Computed values

HSE06@PBE gives a sheet of Mo5Se7Te3 in Cm (1 layer) a calculated min. direct gap of 1.953 eV. r2SCAN+D3(BJ)-ATM gives a neutral Li interstitial in ordered Al0.25In0.75P in P-43m, cubic (vs. pure elements, 32 atoms/cell) a formation energy of 0.5 eV. PBE+D3(BJ) gives neutral interstitial Te in BiSbSeTe2 in P1, triclinic (supercell size: 30 atoms) a maximum change in position of a host atom of 1.677 Å. PBEsol gives Li2Sc2Te3Se in R3m, rhombohedral a density of 3.882 g/cc, an average distance from each atom to its closest neighbor of 2.659 Å, a unit-cell edge length a of 4.505 Å, a length of lattice vector c of 41.30 Å, an average distance d_avg from Te to the 4 nearest atoms of 2.731 Å and an average distance d_avg from Se to the 4 nearest atoms of 2.647 Å. PBEsol predicts that Ti2HfCN2(010) surface in Immm, orthorhombic (8.9 Å slab) (remark: doubtful: it includes the strain energy of another functional's geometry) has a surface energy per unit area of 1.6 J/m2. PBE predicts that Ti4Al2CN(10-10) surface in P-3m1, trigonal (13.0 Å slab) (remark: doubtful: it includes the strain energy of another functional's geometry) has a surface energy per unit area of 2.6 J/m2. PBEsol gives YAlSc4In2N8 in C2/m, monoclinic a formation energy from the elements of -1.3 eV/atom. PBE gives a sheet of HfPt3S3Te2Se3 (remark: doubtful: it includes the strain energy of another functional's geometry) an E_mix (reference: HfPt3S3Se5 and HfPt3S3Te5 sheets of the same type) of 4.878 meV per atom. PBE+D3(BJ) predicts that In9Al2GaSe12 in P31m, trigonal has a density of 5.207 g/cc, an average distance from each atom to its closest neighbor of 2.604 Å, a unit-cell edge length a of 6.835 Å, a length of lattice vector c of 16.59 Å, an average distance d_avg from Ga to the 4 nearest atoms of 2.588 Å and an average distance d_avg from Al to the 4 nearest atoms of 2.535 Å. r²SCAN predicts that Ta4Nb2N3 in C2/m, monoclinic has a formation energy from the elements of -1.1 eV/atom. PBE gives an Al-on-Zr substitution (4-fold site) in spinel Zr3N4 (Al doping level: 16.7%) a max. atomic spin moment m_s of 0.115 μ_B. PET-OMat-S (machine-learned potential) predicts that an Au-on-Ni substitution in C16 Zr2Ni in I4/mcm, tetragonal (1/8 substitution) has a ΔE_sub of -0.1 eV. PBE gives the (10-10) surface of SiAl2 in P-3m1 (17.2 Å film) an average DOS within approximately ±0.2 eV of the Fermi level of 0.391 states/eV per atom. MACE-MPA-0 (machine-learned potential) gives Cs2SnI6 double perovskite a Hill-averaged shear modulus G_H of 3.32 GPa, a modulus of elasticity (Hill average) of 8.88 GPa, an elastic modulus C11 of 11.88 GPa, an elastic modulus C12 of 7.67 GPa, an elastic modulus C44 of 4.51 GPa and a polycrystalline Poisson's ratio ν (Hill average) of 0.337. PBE predicts that a (11-20) film of CaSi2 (about 8 Å thick) has an average DOS within approximately ±0.2 eV of the Fermi level of 0.374 states/eV per atom. PBEsol gives In2Ga4ScAlO12 in P1, triclinic a formation energy from the elements of -2.2 eV/atom. vdW-DF2 predicts that ordered Sc0.5In0.5N(010) surface in C2/m, monoclinic (8.2 Å slab) has a vacuum work function of 4.4 eV. PBE predicts that the (11-20) surface of AgCrS2 in R3m (7.1 Å film) has a magnetic moment of 0.8 μ_B/atom. PBEsol gives TiVSi4(010) surface in Amm2, orthorhombic (7.0 Å slab) an average DOS within approximately ±0.2 eV of the Fermi level of 0.540 states/eV per atom. PET-OMAD-S (machine-learned potential) gives neutral interstitial N in HfZr2N3 in P-3m1, trigonal (vs. pure elements, 24 atoms/cell) a formation energy of 3.3 eV. PET-OMat-S (machine-learned potential) gives a Cl-on-S substitution (next to 3 Re) in MoRe3S4Te4 in R3m, rhombohedral (1/8 substitution) a ΔE_sub of 1.3 eV. PBE predicts that a sheet of W3S5Se in Cm (2 layers) has a calculated band gap of 1.2 eV. PBE gives Pt(001) surface (7.9 Å slab) an average DOS within approximately ±0.2 eV of the Fermi level of 1.896 states/eV per atom. r2SCAN+D4 gives a N-on-O substitution in InGaO3 in R-3, rhombohedral (1/24 substitution) a net spin magnetic moment per cell of 1 μ_B and a max. atomic spin moment m_s of 0.620 μ_B.